Computed values

compound  system  method  remark  result
free-standing (100)-cut membrane of rutile-structured TiO₂ (P42/mnm) comprising 6 cationic layers  (2×2) surface cell of 54 Å², 3 HCl adsorbed per side  r2SCAN+rVV10  not checked against measurements; sensitive to the arrangement of H  mean bond length of Cl bound to 1 cation (at the face with the lower vacuum level) 2.33 Å; mean Bader charge of Cl bound to 1 cation (at the face with the lower vacuum level) -0.58 e; average bond length of 2-fold coordinated Cl at the surface with the lower vacuum level 2.42 Å; avg. Cl Bader charge (bound to 2 cations, lower-E_vac face) -0.57 e; average bond length of 2-fold coordinated O at the surface with the lower vacuum level 1.83 Å; avg. O Bader charge (bound to 2 cations, lower-E_vac face) -1.06 e
substrate-free HfO₂ film with a thickness of 5 cation layers, cut parallel to the (111) plane of the polar Pca21 crystal  polar axis ∥ c, double-sided HCl adsorption at 1 per 45 Å² per face  r2SCAN+rVV10  not checked against measurements  mean bond length of Cl bound to 1 cation (at the polarization's negative face) 2.45 Å; mean Bader charge of Cl bound to 1 cation (at the polarization's negative face) -0.67 e; average bond length of 2-fold coordinated O at the negative polar surface 1.98 Å; Bader charge averaged over O atoms bound to 2 cations on the face with negative polarization charge -1.26 e; average bond length of 3-fold coordinated O at the negative polar surface 2.11 Å; Bader charge averaged over O atoms bound to 3 cations on the face with negative polarization charge -1.31 e
substrate-free ZrO₂ film with a thickness of 6 cation layers, cut parallel to the (010) plane of the polar Pca21 crystal  polar axis ∥ c, double-sided HCl adsorption at 2 per 27 Å² per face  r2SCAN+rVV10  not checked against measurements  average bond length d of surface Cl atoms with 1 cation neighbor 2.41 Å; average atoms-in-molecules (AIM) charge per surface Cl atom bonded to 1 cation -0.63 e; average metal–oxygen bond distance for surface O bonded to 4 cations 2.19 Å; average Bader charge of surface O_4c -1.34 e; mean bond distance from surface OH to its 2 neighbouring cations 2.18 Å; average Bader charge per surface OH group with 2 cation neighbors -0.68 e
a free-standing (001) film of 6 cation layers cut from polar orthorhombic (Pca21) Hf0.5Zr0.5O2  polar axis c, Hf and Zr in alternate planes, with 1 HCl taken up on each face per 26 Å² cell, faces named by its polarization as cut  r2SCAN+rVV10  not checked against measurements; the film left that phase as it relaxed, and what it became depends on the search  mean bond length of Cl bound to 1 cation (at the polarization's negative face) 2.47 Å; mean Bader charge of Cl bound to 1 cation (at the polarization's negative face) -0.65 e; average bond length of 2-fold coordinated O at the negative polar surface 1.94 Å; Bader charge averaged over O atoms bound to 2 cations on the face with negative polarization charge -1.18 e; average bond length of 4-fold coordinated O at the negative polar surface 2.20 Å; Bader charge averaged over O atoms bound to 4 cations on the face with negative polarization charge -1.37 e
free-standing β-Ga₂O₃ (010) slab (C2/m phase) with 10 cation layers  hkl in the 12.2 × 3.0 × 5.8 Å cell setting, 3 HCl/69 Å² adsorbed on each face  r2SCAN+rVV10  not checked against measurements; sensitive to the arrangement of H  mean bond length of Cl bound to 1 cation (at the face with the lower vacuum level) 2.24 Å; mean Bader charge of Cl bound to 1 cation (at the face with the lower vacuum level) -0.63 e; average bond length of 2-fold coordinated Cl at the surface with the lower vacuum level 2.32 Å; avg. Cl Bader charge (bound to 2 cations, lower-E_vac face) -0.53 e; average bond length of 2-fold coordinated O at the surface with the lower vacuum level 1.83 Å; avg. O Bader charge (bound to 2 cations, lower-E_vac face) -1.26 e
(101̄0) slab in vacuum with 6 cation layers cleaved from bulk wurtzite GaN (space group P6_3mc)  (2×1) surface cell of 33 Å², 2 HCl adsorbed per side  r2SCAN+rVV10  not checked against measurements  average bond length d of surface Cl atoms with 1 cation neighbor 2.16 Å; average atoms-in-molecules (AIM) charge per surface Cl atom bonded to 1 cation -0.59 e; average metal–nitrogen bond distance for surface N bonded to 4 cations 1.94 Å; average Bader charge of surface N_4c -1.62 e; mean bond distance from surface NH to its 3 neighbouring cations 1.94 Å; average Bader charge per surface NH group with 3 cation neighbors -1.06 e